Computed values

SiH2OC(CH3)(CHC(CH3)(O)) on Cu(111)
functional: rev-vdW-DF2
d(O_ads–Cu_surf), shortest: 2.15 Å
d(Si_ads–Cu_surf), shortest: 2.40 Å
d_max(C-C) within the adsorbate: 1.51 Å
longest C-O bond length in the adsorbate: 1.33 Å
O–Si bond length in the adsorbate: 1.75 Å
longest Si-H bond length in the adsorbate: 1.51 Å